Computed values

- I adsorbed on clean Cu(110), coverage 2.8 nm⁻², reaction HI(g) → I(surface) + 1/2 H2(g), cell area 0.72 nm²: RPBE//r²SCAN+rVV10 (remark: r2SCAN+rVV10 missed its lab check) mean reaction energy (from zero up to this coverage) -1.40 eV
- restructured clean m-HfO₂(001) after adsorption of 8.5 HF molecules per nm², reaction HF(g) → HF(surface, split or whole), cell area 1.05 nm²: HSE06//r²SCAN+rVV10 (remark: not checked against measurements; a rebuilt layer, which a real surface needn't reach) mean reaction energy (from zero up to this coverage) -1.68 eV, mean reaction energy (from 5.7 per nm² up to this coverage) -1.18 eV
- wurtzite ZnO(0001) slab prefluorinated with 5.6 bridge-site F/nm² and then modified by substituting 2 F for each of 0.9 O/nm², reaction O(surface) + F2(g) → 2 F(surface) + 1/2 O2(g), cell area 1.08 nm²: rev-vdW-DF2//r²SCAN+rVV10 (remark: not checked against measurements; a rebuilt layer, which a real surface needn't reach; the polar slab has an unscreened field) mean reaction energy (from zero up to this coverage) -4.58 eV
- initially bare bixbyite In₂O₃(111) surface after replacement of 6.8 O/nm² with Cl (2 Cl per O replaced), reaction O(surface) + 2 HCl(g) → 2 Cl(surface) + H2O(g), cell area 1.78 nm²: r²SCAN+rVV10 (remark: not checked against measurements; a rebuilt layer, which a real surface needn't reach) mean reaction energy (from zero up to this coverage) -1.64 eV, mean reaction energy (from 5.1 per nm² up to this coverage) -0.70 eV
- Si₀.₅Ge₀.₅(100)-(2×1) with one H on each dimer atom, after exchanging 4.9 H per nm² for F, reaction H(surface) + 1/2 F2(g) → F(surface) + 1/2 H2(g), cell area 1.23 nm²: rev-vdW-DF2//r²SCAN+rVV10 (remark: r2SCAN+rVV10 missed its lab check on metals; a rebuilt layer, which a real surface needn't reach; one random arrangement of the alloy) mean reaction energy (from zero up to this coverage) -3.61 eV
- α-Al₂O₃(0001) (initially bare) at a coverage of 10.2 HBr/nm², reaction HBr(g) → HBr(surface, split or whole), cell area 1.37 nm²: HSE06//r²SCAN+rVV10 (remark: not checked against measurements; a rebuilt layer, which a real surface needn't reach) mean reaction energy (from zero up to this coverage) -0.54 eV, mean reaction energy (from 7.3 per nm² up to this coverage) 1.32 eV
- AlN(10-10), with one F on each top Al and one H on each top N, after adsorbing 1.1 HF per nm², reaction HF(g) → HF(surface, split or whole), cell area 0.93 nm²: rev-vdW-DF2//r²SCAN+rVV10 (remark: not checked against measurements) mean reaction energy (from zero up to this coverage) -0.45 eV
- initially clean Si(100)-p(2×2) with buckled dimers after adsorption of 10.2 H atoms per nm², reaction 1/2 H2(g) → H(surface), cell area 1.18 nm²: r²SCAN+rVV10 (remark: this method missed its lab check on metals; a rebuilt layer, which a real surface needn't reach) mean reaction energy (from zero up to this coverage) -0.76 eV, mean reaction energy (from 8.5 per nm² up to this coverage) -0.15 eV